Simulation summary

Compound; Space group; System; Theory; Remark; Result
N-covered InP(110) at a coverage of 4.1 N atoms/nm², starting from the clean surface; -; surface unit cell of 1.47 nm²; r2SCAN+rVV10; "a rebuilt layer, which a real surface needn't reach; from a provisional projection"; "back-bond strength as mean ICOHP before modification, In–P bonds that stay intact at surface In bonding to 1 added N -4.45 eV; ICOHP_avg,after of retained In–P back bonds for surface In coordinated by 1 added N -4.31 eV"
reaction MoO2(acac)2* → MoO2(acac)* + acac* on Mo(110) precovered with 14.3 Al per nm²; -; 1.75 nm² cell, acac: acetylacetonate; RPBE//rev-vdW-DF2; "the barrier may be too high, as the path starts above the reactants' lowest state; a lower path, on which other bonds change too, may exist; only an estimate, as no saddle converged; further bonds break past the saddle"; "activation energy from the adsorbed reactant 1.25 eV; transition-state energy referenced to the vapour-phase reactant -0.94 eV; E_TS(covered) − E_TS(clean), both relative to the gas phase 1.57 eV"
first transition state in the aqueous cleavage of the Si-O bond of Si(OH)F2-OSi(OH)3 (a cluster model of SiO2) by two HF; -; "3 further explicit waters, etchant at 1 mol/L, its parts already together, associative path; at this point: Si-F forms"; B3LYP-D4/C-PCM; -; "internuclear distance of the scissile Si–O bond to the leaving group 1.605 Å; unsigned wavenumber of the imaginary mode 201 1/cm; silicon–fluorine separation along the forming bond 2.234 Å; angle between the forming bond and the leaving-group bond 84 degrees"
adsorbate-free Ge(001)-(2×1); -; neutral Bi atom on Ge's site, surface cell area 1.28 nm²; r2SCAN+rVV10; this method missed its lab check; "ΔE_seg (L9 → L2), <0 favourable -0.73 eV; segregation energy from the ninth to the third atomic layer (between the dimer rows), negative if favourable -0.51 eV; segregation energy from the ninth to the third atomic layer (under a dimer row), negative if favourable -0.43 eV; energy change on moving the atom from the ninth to the fourth layer, between dimer rows -0.43 eV; segregation energy from the ninth to the fourth atomic layer (under a dimer row), negative if favourable -0.35 eV; ΔE_seg (L9 → L6), <0 favourable -0.19 eV"
gallium nitride (GaN); -; gallium-site boron neighboring gallium-site manganese, charge +2, spin 1, about Cs symmetry, nucleus: N with 1 Mn at 1.69 Å and 2 Ga at 2.00 Å, 1.69 Å from the atom with the most spin; r2SCAN on HSE06 geometries; -; "¹⁴N nuclear quadrupole coupling constant 0.77 MHz; spin density integrated over the atom's Voronoi cell -0.010 electrons"
rhombohedral Bi2Se3; R-3m; Pd on Bi's site, in the growth that favours it most, with chemical potentials relative to the elements of -0.55 eV for Pd and -0.78 eV for Bi; r2SCAN+rVV10 with HSE06 band edges; not checked against measurements; "ΔE_f(q = +1) with the Fermi energy at the VBM 0.88 eV; ΔE_f(q = 0) with the Fermi energy at the VBM 1.19 eV; ΔE_f(q = -1) with the Fermi energy at the VBM 1.71 eV; ΔE_f(q = -2) with the Fermi energy at the VBM 2.68 eV; ΔE_f(q = -3) with the Fermi energy at the VBM 3.52 eV; midgap formation energy 1.19 eV"
tetragonal MoSi₂(110)/bcc Ta(110) coincidence interface with Cu substituting for Mo; -; solute coverage 1 atom per 1.06 nm², 3:7 coincidence cell, 24.7° rotation, Ta strained 1.4% and -3.1%; DFT-r2SCAN; "not checked against measurements; an idealized interface, with no sites tried inside the Ta"; E_seg,min (from a substitutional site in bulk MoSi₂, negative if bound) -1.73 eV
hydroxylated monoclinic HfO₂(1̄11) with 2.3 terminal and 2.3 bridging OH/nm²; -; "reaction O-H* + Cu(dmap)2 → O-Cu(dmap)* + Hdmap (first ligand exchange; dmap = 1-dimethylamino-2-propoxo), surface cell area 1.31 nm²"; r2SCAN+rVV10; not checked against measurements; "adsorption energy before reaction, E(adsorbed) − E(separated) -2.20 eV; reaction energy with both reactants and products at infinite separation -0.43 eV; overall reaction energy at the best site found, separated reactants to separated products -1.39 eV; energy of the adsorbed products relative to the separated reactants, before desorption -2.58 eV; E_des (product) 2.15 eV"